CCSD(T)//ωB97X-D3(BJ) predicts that TaO(g) + e⁻ → Ta(g) + O⁻(g) (remark: not checked against measurements; some of this molecule's thresholds have a large triples correction; includes a large, rough spin-orbit shift; an atom's spin-orbit lowering may be too small) has a thermodynamic threshold (T = 0 K) of 6.59 eV. CCSD(T)//ωB97X-D3(BJ) predicts that the gas-phase dissociative electron attachment e⁻ + HfH3 → HfH2⁻ + H (remark: not checked against measurements) has a thermodynamic threshold (T = 0 K) of 2.45 eV. r2SCAN-D4//ωB97X-D3(BJ) predicts that the gas-phase dissociative electron attachment e⁻ + CH2NHMe → MeN=CH2 + H⁻ (parent molecule: methylaminomethyl radical) (remark: not checked against measurements) has a thermodynamic threshold (T = 0 K) of 0.97 eV. r2SCAN-D4//ωB97X-D3(BJ) predicts that the gas-phase dissociative ionization e⁻ + CH2=CMeCOOMe → CH3C(CH2)C(O)OCH2⁺ + H + 2 e⁻ (parent molecule: methyl methacrylate) has a thermodynamic threshold (T = 0 K) of 11.13 eV. ωB97M-V//ωB97X-D3(BJ) gives the gas-phase dissociative electron attachment e⁻ + ZnEt2(NCMe) → ZnEt(NCMe) + C2H5⁻ (NCMe: acetonitrile) (remark: not checked against measurements) a thermodynamic threshold (T = 0 K) of 3.17 eV. ωB97M-V//ωB97X-D3(BJ) predicts that BiBr(g) + e⁻ → Bi(g) + Br⁻(g) (remark: not checked against measurements) has a thermodynamic threshold (T = 0 K) of -0.63 eV. PBE0-D3(BJ)//ωB97X-D3(BJ) gives the gas-phase dissociative electron attachment e⁻ + ZrCpBr3 → ZrBr3⁻ + Cp (remark: not checked against measurements; a ground state's spin is unsure) a thermodynamic threshold (T = 0 K) of 2.69 eV. r2SCAN-D4//ωB97X-D3(BJ) predicts that the gas-phase dissociative ionization e⁻ + GeCl3(OSiMe3) → GeCl3 + OSiMe3⁺ (rearranged) + 2 e⁻ (remark: not checked against measurements) has a thermodynamic threshold (T = 0 K) of 10.28 eV. PBE0-D3(BJ)//ωB97X-D3(BJ) predicts that the gas-phase dissociative electron attachment e⁻ + MoBr5 → MoBr4 + Br⁻ (remark: not checked against measurements) has a thermodynamic threshold (T = 0 K) of -2.00 eV. ωB97M-V//ωB97X-D3(BJ) gives the gas-phase ion-pair formation e⁻ + (CF3CO)2O → CF3C(O)OCO⁻ (as loosely held pieces) + CF3⁺ + e⁻ (parent molecule: trifluoroacetic anhydride) (remark: not checked against measurements) a thermodynamic threshold (T = 0 K) of 8.52 eV. ωB97M-V//ωB97X-D3(BJ) gives the gas-phase ion-pair formation e⁻ + HfCp(OH)2 → Hf(OH)2⁺ + Cp⁻ + e⁻ (remark: not checked against measurements) a thermodynamic threshold (T = 0 K) of 9.02 eV. B2GP-PLYP-D3(BJ)//ωB97X-D3(BJ) gives the gas-phase dissociative electron attachment e⁻ + HfCl(NH2)3 → HfCl(NH2)2 + NH2⁻ (remark: not checked against measurements) a thermodynamic threshold (T = 0 K) of 3.99 eV.